Relaxed structures from a DFT study of interstitial Li at the I2 stacking fault on (0001) in CdSe (P63mc)

They can include metastable forms, forms that only their symmetry keeps from distorting, and reference structures, such as a clean host or a free molecule. Many lattices were held, and may come from another functional. Learned potentials proposed many of the starting structures, and made any amorphous part.

A periodic cell with the fault and a point defect at one site (96 Cd, 1 Li and 96 Se atoms, charge +1), relaxed in r2SCAN:
193
Lattice="13.0401 -7.5287 0 0 15.0574 0 -2.1733 -1.2548 28.355" pbc="T T T"
Li -0.003 2.525 1.713
Se 10.923 -3.793 2.633
Se 4.38 -0.015 2.649
Se -0.002 0.076 2.632
Se 2.115 3.736 2.632
Se 8.657 7.512 2.649
Se 0 7.571 2.65
Se 6.542 -3.779 2.653
Se 8.721 -0.002 2.653
Se 6.498 3.748 2.653
Se 10.861 3.798 2.654
Se 4.318 7.526 2.653
Se 2.179 11.326 2.653
Cd 8.69 -2.501 3.545
Cd 4.35 5.027 3.544
Cd 0.001 12.553 3.543
Cd 10.775 -6.32 3.616
Cd 4.375 -2.519 3.554
Cd 2.261 1.209 3.615
Cd 6.546 1.242 3.556
Cd 10.87 1.292 3.556
Cd 8.665 5.008 3.555
Cd -0.001 5.125 3.618
Cd 2.17 8.82 3.556
Cd 6.493 8.771 3.555
Se 10.859 -6.275 6.241
Se 4.352 -2.51 6.207
Se 8.701 -2.512 6.193
Se 2.179 1.253 6.241
Se 6.523 1.251 6.208
Se 10.867 1.264 6.208
Se -0.001 5.028 6.242
Se 4.337 5.017 6.193
Se 8.686 5.02 6.207
Se 2.17 8.792 6.208
Se 6.514 8.782 6.208
Se -0.001 12.561 6.192
Cd 6.524 -3.766 7.096
Cd 10.858 -3.759 7.119
Cd -0.001 -0.005 7.118
Cd 4.364 -0.01 7.116
Cd 8.699 0.001 7.097
Cd 2.18 3.77 7.118
Cd 6.514 3.762 7.096
Cd 10.864 3.774 7.096
Cd 4.339 7.53 7.096
Cd 8.674 7.521 7.116
Cd -0.001 7.552 7.116
Cd 2.173 11.302 7.096
Se 10.871 3.77 9.75
Se 2.175 11.298 9.75
Se 6.525 -3.762 9.75
Se 10.869 -3.762 9.767
Se 0.004 0.002 9.766
Se 4.353 0 9.765
Se 8.698 0 9.751
Se 2.177 3.767 9.766
Se 6.52 3.766 9.75
Se 0.002 7.534 9.765
Se 4.347 7.529 9.751
Se 8.693 7.53 9.765
Cd 10.867 -6.274 10.646
Cd 4.351 -2.513 10.639
Cd 8.693 -2.506 10.645
Cd 2.18 1.256 10.646
Cd 6.528 1.258 10.64
Cd 10.866 1.261 10.639
Cd 0.003 5.024 10.646
Cd 4.353 5.024 10.645
Cd 8.694 5.016 10.638
Cd 2.179 8.79 10.64
Cd 6.517 8.787 10.639
Cd 0.003 12.546 10.645
Se 10.869 -6.274 13.301
Se 4.347 -2.512 13.295
Se 8.693 -2.511 13.299
Se 2.176 1.255 13.301
Se 6.523 1.254 13.296
Se 10.866 1.254 13.295
Se 0.002 5.019 13.3
Se 4.35 5.02 13.299
Se 8.695 5.016 13.294
Se 2.175 8.784 13.296
Se 6.52 8.784 13.295
Se 0 12.545 13.299
Cd 8.693 -5.021 14.178
Cd 2.174 -1.257 14.176
Cd 6.519 -1.255 14.177
Cd 10.867 -1.256 14.176
Cd 0.002 2.509 14.18
Cd 4.35 2.51 14.178
Cd 8.695 2.509 14.179
Cd 2.176 6.275 14.178
Cd 6.525 6.275 14.175
Cd 10.867 6.272 14.178
Cd 0 10.035 14.177
Cd 4.348 10.038 14.179
Se 8.695 -5.021 16.839
Se 2.172 -1.255 16.836
Se 6.52 -1.257 16.838
Se 10.867 -1.259 16.836
Se 0.001 2.507 16.841
Se 4.347 2.509 16.838
Se 8.696 2.508 16.839
Se 2.175 6.272 16.838
Se 6.525 6.274 16.836
Se 10.868 6.273 16.839
Se -0.001 10.036 16.838
Se 4.349 10.037 16.839
Cd 6.524 -3.767 17.718
Cd 10.868 -3.767 17.719
Cd 0 -0.002 17.72
Cd 4.346 -0.002 17.712
Cd 8.695 -0.003 17.711
Cd 2.173 3.762 17.718
Cd 6.522 3.765 17.711
Cd 10.868 3.765 17.718
Cd 0 7.526 17.712
Cd 4.351 7.526 17.711
Cd 8.697 7.528 17.721
Cd 2.174 11.292 17.711
Se 6.523 -3.77 20.386
Se 10.866 -3.771 20.388
Se -0.004 -0.003 20.389
Se 4.341 -0.005 20.379
Se 8.697 -0.007 20.379
Se 2.169 3.758 20.387
Se 6.521 3.766 20.378
Se 10.867 3.765 20.387
Se -0.005 7.521 20.379
Se 4.351 7.524 20.378
Se 8.695 7.526 20.39
Se 2.172 11.294 20.378
Cd 6.519 -1.255 21.242
Cd 4.35 2.506 21.241
Cd 8.691 2.503 21.243
Cd 2.175 6.274 21.241
Cd 0.003 10.032 21.241
Cd 4.343 10.034 21.242
Cd 8.694 -5.024 21.264
Cd 2.169 -1.256 21.258
Cd 10.866 -1.263 21.259
Cd -0.003 2.505 21.264
Cd 6.522 6.272 21.259
Cd 10.865 6.272 21.264
Se 8.693 -5.021 23.941
Se 2.164 -1.253 23.933
Se 10.864 -1.266 23.933
Se 6.516 -1.245 23.913
Se -0.003 2.508 23.941
Se 4.355 2.506 23.912
Se 8.686 2.502 23.914
Se 2.174 6.283 23.912
Se 6.525 6.276 23.933
Se 10.865 6.275 23.941
Se 0.006 10.029 23.912
Se 4.337 10.035 23.913
Cd 6.507 -3.757 24.751
Cd 10.865 -3.768 24.815
Cd -0.003 0 24.814
Cd 4.342 0 24.788
Cd 8.691 -0.003 24.789
Cd 10.867 3.75 24.753
Cd 2.185 3.771 24.751
Cd 6.521 3.763 24.79
Cd -0.003 7.524 24.788
Cd 4.346 7.529 24.79
Cd 8.691 7.528 24.813
Cd 2.17 11.291 24.788
Se 6.449 -3.723 27.433
Se 10.865 3.689 27.434
Se 2.239 3.805 27.433
Se 10.864 -3.8 27.506
Se -0.032 0.018 27.503
Se 4.328 0.009 27.46
Se 8.691 -0.016 27.461
Se 6.532 3.774 27.462
Se -0.005 7.512 27.46
Se 4.359 7.539 27.462
Se 8.72 7.548 27.503
Se 2.155 11.302 27.46
Cd 8.579 -4.955 28.274
Cd 10.863 -1.267 28.338
Cd 2.16 -1.249 28.337
Cd 6.504 -1.224 28.346
Cd 4.375 2.507 28.346
Cd 8.674 2.485 28.346
Cd 0.108 2.573 28.272
Cd 10.863 6.151 28.274
Cd 2.183 6.304 28.345
Cd 6.527 6.281 28.337
Cd 0.015 10.013 28.346
Cd 4.312 10.038 28.346

A periodic cell with the fault and a point defect at one site (96 Cd, 1 Li and 96 Se atoms, charge +1), relaxed in r2SCAN:
193
Lattice="13.0401 -7.5287 0 0 15.0574 0 -2.1733 -1.2548 28.355" pbc="T T T"
Cd 6.537 -3.771 0.01
Cd 10.854 -3.752 0.008
Cd 8.708 -0.01 0.011
Cd 6.532 3.773 0.008
Cd 10.845 3.754 0.007
Cd 8.672 7.519 0.006
Cd 0 7.553 0.011
Cd 4.343 7.55 0.01
Cd 2.175 11.28 0.008
Li 2.148 1.244 1.454
Se 0.117 0.069 2.641
Se 4.22 0.073 2.641
Se 2.171 3.626 2.641
Se 10.861 -3.759 2.663
Se 6.504 -3.745 2.67
Se 8.671 0.008 2.67
Se 6.523 3.768 2.664
Se 10.88 3.782 2.666
Se 0.006 7.509 2.67
Se 4.341 7.51 2.669
Se 8.715 7.535 2.666
Se 2.172 11.29 2.663
Cd 10.9 -6.272 3.524
Cd 4.328 -2.477 3.526
Cd 6.483 1.257 3.525
Cd 10.867 1.258 3.54
Cd 0.016 4.99 3.527
Cd 4.328 4.99 3.525
Cd 6.522 8.786 3.54
Cd 0.016 12.579 3.524
Cd 8.686 -2.503 3.562
Cd 8.7 5.025 3.561
Cd 2.174 8.778 3.562
Cd 2.173 1.261 4.059
Se 10.874 -6.28 6.188
Se 4.343 -2.5 6.19
Se 8.697 -2.514 6.217
Se 6.509 1.25 6.189
Se 10.866 1.254 6.197
Se 0.007 5.011 6.19
Se 4.337 5.012 6.189
Se 8.688 5.016 6.215
Se 2.171 8.788 6.216
Se 6.52 8.782 6.197
Se -0.001 12.557 6.188
Se 2.17 1.254 6.582
Cd 6.514 -3.768 7.087
Cd 10.874 -3.771 7.098
Cd 8.693 0.003 7.085
Cd 6.511 3.759 7.096
Cd 10.869 3.761 7.088
Cd -0.006 7.525 7.087
Cd 4.35 7.527 7.086
Cd 8.692 7.532 7.088
Cd 2.171 11.302 7.097
Cd -0.094 -0.055 7.204
Cd 4.435 -0.052 7.203
Cd 2.173 3.868 7.204
Se 6.517 -3.768 9.746
Se 8.693 0 9.745
Se 10.872 3.762 9.747
Se -0.003 7.524 9.746
Se 4.349 7.525 9.745
Se 8.696 7.531 9.747
Se 10.87 -3.768 9.755
Se -0.02 -0.015 9.839
Se 4.368 -0.014 9.837
Se 2.174 3.786 9.839
Se 6.522 3.763 9.753
Se 2.174 11.293 9.755
Cd 8.69 -2.511 10.627
Cd 10.866 1.252 10.63
Cd 8.7 5.021 10.629
Cd 2.172 8.777 10.627
Cd 6.52 8.781 10.63
Cd 10.843 -6.264 10.677
Cd 4.35 -2.539 10.673
Cd 2.174 1.252 10.656
Cd 6.547 1.266 10.669
Cd -0.022 5.033 10.675
Cd 4.372 5.033 10.67
Cd -0.001 12.518 10.677
Se 10.861 -6.271 13.327
Se 4.346 -2.521 13.324
Se 8.691 -2.513 13.288
Se 2.174 1.252 13.317
Se 6.529 1.257 13.32
Se 10.867 1.251 13.29
Se -0.007 5.018 13.326
Se 4.356 5.02 13.32
Se 8.7 5.019 13.29
Se 2.173 8.777 13.288
Se 6.52 8.78 13.29
Se 0.003 12.536 13.327
Cd 8.682 -5.015 14.186
Cd 2.175 -1.256 14.196
Cd 6.524 -1.259 14.178
Cd 10.854 -1.253 14.183
Cd 0.003 2.506 14.197
Cd 4.349 2.507 14.188
Cd 8.705 2.515 14.182
Cd 2.175 6.274 14.18
Cd 6.534 6.276 14.183
Cd 10.867 6.27 14.187
Cd 0.001 10.02 14.186
Cd 4.345 10.021 14.183
Se 8.691 -5.018 16.845
Se 6.523 -1.256 16.84
Se 10.865 -1.254 16.843
Se 4.349 2.509 16.848
Se 8.7 2.511 16.842
Se 2.176 6.273 16.841
Se 6.527 6.275 16.842
Se 0.002 10.031 16.845
Se 4.349 10.032 16.842
Se 2.174 -1.257 16.857
Se 0 2.506 16.858
Se 10.871 6.273 16.85
Cd 6.517 -3.763 17.719
Cd 10.864 -3.763 17.718
Cd 0.002 -0.003 17.736
Cd 4.352 -0.002 17.719
Cd 8.693 0.002 17.718
Cd 2.177 3.766 17.72
Cd 6.526 3.765 17.714
Cd 10.873 3.762 17.721
Cd 0.002 7.522 17.72
Cd 4.351 7.523 17.718
Cd 8.698 7.53 17.721
Cd 2.176 11.286 17.717
Se 6.518 -3.763 20.385
Se 10.865 -3.761 20.386
Se 0 -0.001 20.407
Se 4.352 0.001 20.387
Se 8.695 0 20.384
Se 2.178 3.766 20.388
Se 6.525 3.765 20.381
Se 10.869 3.76 20.389
Se 0.002 7.525 20.386
Se 4.349 7.526 20.385
Se 8.691 7.532 20.388
Se 2.177 11.288 20.386
Cd 2.185 -1.261 21.247
Cd 0.002 2.52 21.247
Cd 10.857 6.268 21.25
Cd 8.692 -5.015 21.252
Cd 6.525 -1.255 21.255
Cd 10.867 -1.252 21.256
Cd 4.354 2.512 21.25
Cd 8.693 2.507 21.254
Cd 2.177 6.275 21.257
Cd 6.52 6.272 21.254
Cd 0.004 10.034 21.252
Cd 4.351 10.034 21.255
Se 8.69 -5.012 23.923
Se 2.196 -1.266 23.926
Se 6.527 -1.255 23.926
Se 10.866 -1.247 23.926
Se 0.001 2.536 23.927
Se 4.353 2.513 23.922
Se 8.689 2.506 23.924
Se 2.176 6.281 23.927
Se 6.515 6.273 23.925
Se 10.844 6.263 23.928
Se 0.002 10.034 23.923
Se 4.353 10.036 23.926
Cd 0 0.001 24.644
Cd 6.517 -3.76 24.799
Cd 10.852 -3.751 24.789
Cd 4.364 0.01 24.788
Cd 8.694 0.001 24.804
Cd 10.866 3.745 24.785
Cd 2.191 3.776 24.789
Cd 6.524 3.768 24.798
Cd 0.001 7.526 24.799
Cd 4.347 7.53 24.803
Cd 8.675 7.541 24.786
Cd 2.176 11.276 24.788
Se -0.008 -0.001 27.39
Se 6.517 -3.762 27.468
Se 10.84 -3.742 27.465
Se 4.374 0.015 27.465
Se 8.691 -0.001 27.474
Se 10.861 3.729 27.462
Se 2.199 3.784 27.465
Se 6.52 3.767 27.467
Se -0.001 7.529 27.468
Se 4.344 7.531 27.474
Se 8.658 7.547 27.462
Se 2.177 11.263 27.464
Cd 2.239 -1.291 28.244
Cd -0.001 2.589 28.244
Cd 10.783 6.229 28.241

A periodic cell with the fault and a point defect at one site (96 Cd, 1 Li and 96 Se atoms, charge +1), relaxed in r2SCAN:
193
Lattice="13.0401 -7.5287 0 0 15.0574 0 -2.1733 -1.2548 28.355" pbc="T T T"
Cd 10.856 -3.766 0.006
Cd 4.341 -0.007 0.003
Cd 8.691 -0.008 0.001
Cd 13.033 0 0.007
Cd 2.164 3.762 0.003
Cd 6.517 3.762 0.016
Cd 10.854 3.758 0.002
Cd 4.34 7.529 0.001
Cd 8.682 7.519 0.001
Cd 13.032 7.523 0.001
Cd 2.168 11.283 0.007
Cd 6.516 11.286 0.007
Se 6.513 -3.767 2.671
Se 10.862 -3.766 2.669
Se -0.007 -0.002 2.665
Se 4.339 -0.005 2.667
Se 8.688 -0.003 2.665
Se 2.164 3.763 2.668
Se 6.515 3.763 2.679
Se 10.857 3.764 2.666
Se -0.007 7.527 2.671
Se 4.34 7.528 2.665
Se 8.686 7.523 2.665
Se 2.169 11.292 2.669
Cd 10.859 -6.277 3.535
Cd 8.689 -2.512 3.54
Cd 6.513 1.248 3.539
Cd 2.167 1.253 3.537
Cd 10.858 1.255 3.54
Cd -0.007 5.018 3.55
Cd 4.336 5.019 3.539
Cd 2.168 8.783 3.54
Cd 6.515 8.779 3.54
Cd -0.008 12.545 3.535
Cd 4.34 -2.511 3.55
Cd 8.689 5.019 3.555
Se 10.868 -6.276 6.205
Se 4.346 -2.51 6.221
Se 8.702 -2.509 6.209
Se 6.517 1.246 6.209
Se 2.171 1.254 6.207
Se 10.861 1.263 6.209
Se -0.001 5.019 6.221
Se 4.338 5.02 6.209
Se 8.693 5.02 6.224
Se 2.178 8.79 6.209
Se 6.523 8.776 6.209
Se -0.001 12.55 6.205
Cd 6.529 -3.769 7.063
Cd 10.867 -3.773 7.085
Cd 0 0 7.074
Cd 4.34 0.003 7.086
Cd 8.694 -0.001 7.079
Cd 2.172 3.758 7.086
Cd 6.51 3.758 7.063
Cd 10.874 3.769 7.087
Cd 0 7.539 7.063
Cd 4.347 7.529 7.079
Cd 8.7 7.534 7.087
Cd 2.166 11.297 7.085
Se 6.549 -3.774 9.735
Se 6.505 3.755 9.735
Se 0.007 7.558 9.735
Se 10.874 -3.778 9.762
Se 0.006 0.004 9.751
Se 4.338 0.013 9.763
Se 8.7 0.003 9.754
Se 2.181 3.75 9.763
Se 10.889 3.777 9.764
Se 4.353 7.532 9.753
Se 8.715 7.543 9.764
Se 2.165 11.306 9.762
Cd 4.37 -2.515 10.548
Cd 0.008 5.042 10.547
Cd 8.684 5.014 10.545
Cd 8.707 -2.504 10.619
Cd 6.526 1.252 10.619
Cd 10.868 1.262 10.619
Cd 4.348 5.025 10.619
Cd 2.186 8.791 10.619
Cd 6.527 8.781 10.62
Cd 10.891 -6.279 10.653
Cd 2.163 1.248 10.652
Cd 0.008 12.571 10.653
Se 4.48 -2.58 13.231
Se 8.57 4.948 13.228
Se 0.007 5.169 13.23
Se 8.74 -2.529 13.289
Se 6.488 1.236 13.288
Se 10.875 1.304 13.288
Se 4.314 5 13.289
Se 2.18 8.833 13.289
Se 6.568 8.766 13.289
Se 10.95 -6.314 13.351
Se 2.108 1.216 13.35
Se 0.007 12.638 13.351
Cd 2.385 -1.367 14.097
Cd 0.01 2.749 14.096
Cd 10.667 6.157 14.09
Cd 8.736 -5.035 14.185
Cd 6.591 -1.259 14.188
Cd 10.848 -1.192 14.189
Cd 4.321 2.495 14.185
Cd 8.663 2.46 14.188
Cd 2.206 6.336 14.189
Cd 6.463 6.271 14.189
Cd 4.393 9.989 14.19
Cd 0.008 10.082 14.184
Li -0.004 -0.001 15.063
Se 8.703 -5.019 16.837
Se 6.516 -1.252 16.84
Se 10.876 -1.261 16.841
Se 2.111 -1.213 16.784
Se 0.006 2.434 16.783
Se 4.349 2.51 16.838
Se 8.706 2.521 16.839
Se 2.175 6.267 16.841
Se 6.536 6.277 16.84
Se 10.941 6.316 16.779
Se 0.006 10.044 16.837
Se 4.347 10.048 16.842
Cd 6.527 -3.763 17.733
Cd 10.886 -3.779 17.71
Cd 4.331 -0.001 17.71
Cd 8.699 0.003 17.732
Cd 2.166 3.749 17.71
Cd 6.526 3.766 17.733
Cd 10.882 3.789 17.709
Cd 0.006 7.533 17.733
Cd 4.353 7.53 17.733
Cd 8.723 7.528 17.709
Cd 2.17 11.315 17.71
Cd 0.006 0.003 17.979
Se 6.524 -3.771 20.386
Se 10.872 -3.77 20.367
Se 4.34 -0.007 20.367
Se 8.69 -0.003 20.384
Se 2.166 3.759 20.367
Se 6.515 3.758 20.386
Se 10.865 3.768 20.366
Se -0.002 7.532 20.387
Se 4.345 7.524 20.385
Se 8.698 7.521 20.366
Se 2.174 11.297 20.367
Se -0.002 -0.003 20.548
Cd 8.7 -5.027 21.269
Cd 2.22 -1.285 21.324
Cd 6.516 -1.259 21.269
Cd 10.864 -1.259 21.266
Cd 4.339 2.503 21.268
Cd 8.694 2.507 21.268
Cd -0.001 2.562 21.323
Cd 10.818 6.242 21.324
Cd 2.17 6.27 21.269
Cd 6.52 6.271 21.268
Cd -0.001 10.044 21.269
Cd 4.345 10.035 21.266
Se 8.69 -5.024 23.925
Se 6.513 -1.257 23.926
Se 10.86 -1.259 23.924
Se 4.339 2.504 23.925
Se 8.69 2.507 23.925
Se 2.168 6.267 23.926
Se 6.515 6.271 23.925
Se -0.005 10.036 23.926
Se 4.34 10.034 23.923
Se 2.176 -1.263 23.967
Se -0.006 2.515 23.966
Se 10.853 6.265 23.967
Cd 6.513 -3.769 24.809
Cd 10.849 -3.76 24.829
Cd -0.006 -0.004 24.825
Cd 4.352 0.002 24.833
Cd 8.687 -0.004 24.811
Cd 10.861 3.747 24.831
Cd 2.178 3.766 24.833
Cd 6.513 3.76 24.808
Cd -0.007 7.523 24.809
Cd 4.34 7.525 24.81
Cd 8.675 7.531 24.83
Cd 2.169 11.276 24.829
Se 6.512 -3.77 27.471
Se 10.856 -3.766 27.485
Se -0.006 -0.004 27.484
Se 4.343 -0.002 27.489
Se 8.687 -0.005 27.472
Se 2.17 3.76 27.489
Se 6.511 3.758 27.47
Se 10.86 3.755 27.487
Se -0.008 7.523 27.471
Se 4.34 7.525 27.472
Se 8.683 7.526 27.486
Se 2.168 11.284 27.485

A periodic cell with the fault and a point defect at one site (96 Cd, 1 Li and 96 Se atoms, charge +1), relaxed in r2SCAN:
193
Lattice="13.0401 -7.5287 0 0 15.0574 0 -2.1733 -1.2548 28.355" pbc="T T T"
Cd 10.846 -3.749 0.01
Cd 0.003 -0.002 0
Cd 8.698 -0.002 -0.001
Cd 13.017 0.012 0.011
Cd 10.896 3.78 0.012
Cd 4.351 7.53 0
Cd 8.726 7.541 0.012
Cd 2.18 11.261 0.011
Cd 6.523 11.261 0.011
Cd 4.35 -0.1 0.071
Cd 2.091 3.811 0.073
Cd 6.612 3.815 0.073
Se 0.016 0.006 2.648
Se 8.689 0.006 2.648
Se 4.352 7.519 2.649
Se 6.524 -3.77 2.662
Se 10.867 -3.76 2.663
Se 4.352 -0.007 2.697
Se 2.173 3.768 2.698
Se 6.531 3.768 2.699
Se 10.876 3.769 2.663
Se -0.001 7.53 2.663
Se 8.705 7.53 2.664
Se 2.18 11.287 2.663
Cd 10.878 -6.27 3.551
Cd 4.352 -2.531 3.57
Cd 8.693 -2.507 3.551
Cd 2.173 1.251 3.576
Cd 6.533 1.251 3.575
Cd 10.867 1.259 3.552
Cd -0.013 5.03 3.57
Cd 4.352 5.028 3.575
Cd 8.716 5.03 3.573
Cd 2.177 8.777 3.552
Cd 6.527 8.778 3.551
Cd 0.012 12.55 3.551
Se 10.874 -6.274 6.206
Se 4.349 -2.513 6.22
Se 8.694 -2.507 6.206
Se 2.175 1.253 6.223
Se 6.522 1.254 6.222
Se 10.866 1.255 6.206
Se -0.001 5.02 6.22
Se 4.348 5.018 6.223
Se 8.698 5.019 6.222
Se 2.178 8.779 6.206
Se 6.522 8.78 6.206
Se 0.006 12.549 6.205
Cd 6.526 -3.769 7.097
Cd 10.864 -3.766 7.098
Cd 0 -0.004 7.107
Cd 4.348 -0.004 7.106
Cd 8.698 -0.002 7.106
Cd 2.172 3.765 7.106
Cd 6.524 3.765 7.107
Cd 10.876 3.763 7.097
Cd 0.001 7.533 7.097
Cd 4.351 7.531 7.106
Cd 8.699 7.533 7.098
Cd 2.173 11.287 7.098
Se 6.525 -3.762 9.755
Se 10.87 -3.761 9.756
Se 0.004 0.003 9.762
Se 4.35 0.003 9.762
Se 8.698 0.004 9.761
Se 2.177 3.768 9.762
Se 6.526 3.769 9.763
Se 10.874 3.768 9.755
Se 0.004 7.534 9.755
Se 4.352 7.533 9.762
Se 8.699 7.535 9.755
Se 2.178 11.295 9.756
Cd 10.871 -6.268 10.637
Cd 4.352 -2.508 10.634
Cd 8.697 -2.507 10.636
Cd 2.177 1.259 10.64
Cd 6.524 1.258 10.638
Cd 10.873 1.26 10.637
Cd 0.002 5.025 10.634
Cd 4.351 5.023 10.638
Cd 8.702 5.025 10.633
Cd 2.177 8.786 10.636
Cd 6.527 8.788 10.637
Cd 0.006 12.55 10.638
Se 10.874 -6.266 13.298
Se 4.351 -2.503 13.296
Se 8.696 -2.501 13.296
Se 2.179 1.262 13.301
Se 6.524 1.262 13.298
Se 10.874 1.263 13.297
Se 0.006 5.025 13.296
Se 4.353 5.025 13.299
Se 8.703 5.028 13.295
Se 2.179 8.788 13.297
Se 6.527 8.791 13.298
Se 0.007 12.557 13.298
Cd 8.701 -5.01 14.169
Cd 2.18 -1.247 14.175
Cd 6.523 -1.247 14.173
Cd 10.872 -1.249 14.167
Cd 0.007 2.518 14.175
Cd 4.352 2.517 14.176
Cd 8.698 2.518 14.167
Cd 2.179 6.279 14.173
Cd 6.528 6.279 14.167
Cd 10.875 6.283 14.174
Cd 0.008 10.047 14.169
Cd 4.352 10.045 14.168
Se 8.708 -5.008 16.834
Se 10.876 -1.251 16.833
Se 2.182 -1.244 16.842
Se 6.525 -1.246 16.839
Se 0.012 2.516 16.842
Se 4.354 2.516 16.843
Se 8.697 2.519 16.832
Se 2.181 6.278 16.839
Se 6.528 6.277 16.833
Se 10.878 6.285 16.84
Se 4.352 10.048 16.834
Se 0.013 10.05 16.834
Cd 6.53 -3.76 17.699
Cd 10.881 -3.757 17.715
Cd 0.011 0.009 17.719
Cd 4.355 0.009 17.719
Cd 8.705 0.008 17.699
Cd 2.184 3.771 17.718
Cd 6.527 3.771 17.716
Cd 10.874 3.77 17.697
Cd 0.006 7.54 17.698
Cd 4.357 7.538 17.699
Cd 8.698 7.538 17.698
Cd 2.183 11.306 17.715
Se 6.527 -3.768 20.369
Se 10.88 -3.766 20.389
Se 0.007 0.005 20.397
Se 4.35 0.005 20.396
Se 8.708 0.005 20.369
Se 2.179 3.767 20.396
Se 6.518 3.763 20.39
Se 10.869 3.76 20.368
Se -0.001 7.54 20.369
Se 4.359 7.538 20.37
Se 8.689 7.535 20.369
Se 2.178 11.305 20.389
Cd 8.699 -5.017 21.244
Cd 6.537 -1.256 21.21
Cd 10.875 -1.252 21.244
Cd 8.698 2.511 21.245
Cd 2.178 6.291 21.21
Cd 6.523 6.276 21.245
Cd 10.859 6.271 21.208
Cd 0.003 10.045 21.244
Cd 4.352 10.044 21.244
Cd 2.179 -1.25 21.268
Cd 0.008 2.513 21.268
Cd 4.35 2.512 21.27
Se 8.715 -5.028 23.916
Se 6.595 -1.295 23.891
Se 10.888 -1.265 23.916
Se 8.684 2.501 23.917
Se 10.804 6.234 23.889
Se 6.511 6.265 23.917
Se 2.179 6.356 23.891
Se 0.006 10.057 23.916
Se 4.351 10.057 23.917
Se 2.18 -1.218 23.958
Se 0.039 2.494 23.958
Se 4.323 2.493 23.96
Cd -0.104 -0.063 24.724
Cd 4.464 -0.063 24.73
Cd 2.181 3.894 24.729
Cd 6.54 -3.796 24.802
Cd 10.885 -3.772 24.794
Cd 8.732 0.002 24.802
Cd 10.858 3.735 24.803
Cd 6.516 3.758 24.794
Cd 8.667 7.531 24.802
Cd -0.015 7.557 24.802
Cd 4.371 7.556 24.803
Cd 2.178 11.307 24.795
Li 2.175 1.258 26.51
Se 0.064 0.033 27.439
Se 4.292 0.035 27.443
Se 2.177 3.696 27.443
Se 6.498 -3.757 27.465
Se 10.839 -3.747 27.46
Se 8.677 0.018 27.465
Se 6.558 3.783 27.461
Se 10.898 3.771 27.466
Se -0.002 7.5 27.465
Se 4.358 7.5 27.466
Se 8.719 7.546 27.465
Se 2.178 11.254 27.461
